Simulation summary

According to r2SCAN, the (11-20) surface plane of HfWC (P3m1) (7.7 Å film) has a density of states within about 0.2 eV of the Fermi energy of 0.627 states/eV per atom.